DFT results

the cerium iridium aluminum hydride CeIrAlH2 (space group P63/mmc) was studied in r2SCAN meta-GGA, where its DOS near EF (about ±0.4 eV) equals 0.931 states/eV per atom, its spin polarization near the Fermi level equals 56.78 % and its highest spin magnetic moment among all atomic sites equals 0.860 Bohr magnetons.
the cobalt zirconium germanide Co2ZrGe2 (space group I4/mmm) was studied in MACE-MPA-0 (machine-learned potential), where its E_f equals -0.49 eV/atom.
Ca substituting for Ba in BaYMnS4 (space group P21/m) (1 in 4) was studied in HSE06 hybrid DFT, where its DOS near EF (about ±0.4 eV) equals 0.068 states/eV per atom, its spin polarization near the Fermi level equals 97.92 %, its net spin magnetization integrated over the cell equals 16 Bohr magnetons and its highest spin magnetic moment among all atomic sites equals 3.686 Bohr magnetons.
Within rMS-RPBEl, the titanium carbide Ti2C (space group P-3m1) is found to have a DOS near EF (about ±0.4 eV) of 0.801 states/eV per atom.
Within r2SCAN meta-GGA, the (1 1 0) facet of zirconium niobium oxide ZrNbO4 (space group I41md) (7.2 Å thick) is found to have a nearest-neighbor distance averaged over all atoms of 1.946 Å, a geometric slab thickness excluding atomic radii of 6.908 Å and a min. internuclear distance of 1.874 Å.
the Sr2CuGe2O7 (1 0 0) surface (space group P-421m) (4.1 Å thick) was studied in PET-OMat-S (machine-learned potential), where its γ_surf equals 0.76 J/m².
Within HSE06 hybrid DFT, substitutional silicon on the aluminum site (site 1 of 6) in Al2AsSb (space group Pm) (sublattice concentration 1/12) (remark: doubtful: it includes the strain energy of another functional's geometry) is found to have a substitutional energy of 1.91 eV.
The (1 1 0) facet of hafnium zirconium niobium nitride HfZr2NbN4 (space group P4/mmm) (4.5 Å thick) was studied in HSE03, where its calculated band-gap energy equals 0.00 eV.
The (001) surface of Co2Ni (space group I41/amd) (15.5 Å film) was studied in r2SCAN meta-GGA (remark: doubtful), where its spin polarization near the Fermi level equals -63.78 %.
Substitutional aluminum on the zinc site in yttrium indium zinc sulfide YInZnS3 (space group Cmcm) (sublattice concentration 1/6) was studied in GGA-PBEsol, where its substitutional energy equals 0.56 eV.
Within r2SCAN+SOC, the (0001) surface of Pt3Te2 (space group R32) (10.6 Å film) (remark: doubtful: it includes the strain energy of another functional's geometry) is found to have a γ_surf of 0.90 J/m².
Substitutional iron on the bismuth site (site 4 of 4) in bismuth telluride Bi8Te3 (space group C2/m) (sublattice concentration 1/24) was studied in rVV10 (remark: doubtful), where its substitutional energy equals 2.50 eV.
Within SevenNet-l3i5 (machine-learned potential), Ba2Zn2O2SeTe (space group P3m1) is found to have a bulk modulus B0 of 45 GPa.
Within r2SCAN meta-GGA, a neutral Mo interstitial in Y2SiMoO8 (space group C2) (24-atom cell) is found to have a maximum host-atom displacement of 0.383 Å.
A sheet of Ni3GaTe2 (space group P63/mmc) (2 layers) was studied in r2SCAN+rVV10, where its electron work function equals 4.41 eV.
Within r2SCAN meta-GGA, the (11-20) facet of hafnium iridium germanide HfIrGe (space group P63mc) (10.6 Å thick) is found to have a nearest-neighbor distance averaged over all atoms of 2.554 Å, a geometric slab thickness excluding atomic radii of 8.969 Å and a min. internuclear distance of 2.475 Å.
The (0 1 0) facet of rubidium potassium chloride RbK2Cl3 (space group Immm) (12.7 Å thick) was studied in TPSS, where its calculated band-gap energy equals 5.25 eV.
the Y3GeTe2 (0 1 0) surface (space group C2/m) (12.7 Å thick) was studied in PET-OMat-S (machine-learned potential), where its γ_surf equals 1.20 J/m².
the lanthanum zinc gallium germanide LaZn2GaGe (space group Imm2) was studied in EV93, where its DOS near EF (about ±0.2 eV) equals 0.287 states/eV per atom.
Within GGA-PBEsol, the (100) surface of Sr2Fe2OSe2F2 (space group I4/mmm) (4.0 Å film) is found to have an IP of 4.29 eV.
Within GGA-PBEsol, the intermetallic Ta2VRu5 (1 0 0) surface (space group Pbam) (10.7 Å thick) is found to have a DOS near EF (about ±0.2 eV) of 0.779 states/eV per atom.
A neutral As vacancy in Ga2PAs (space group P-4m2) (32-atom cell, from the pure elements) was studied in GGA-PBEsol (remark: doubtful), where its ΔEf equals 3.14 eV.
Within GGA-PBEsol, the anti-CdI2-type CTa2 (11-20) surface (4.6 Å thick) is found to have an electron work function of 3.72 eV.
Within HSE06 hybrid DFT, intermetallic AuCuSn2 (space group R-3) is found to have a DOS near EF (about ±0.4 eV) of 0.291 states/eV per atom.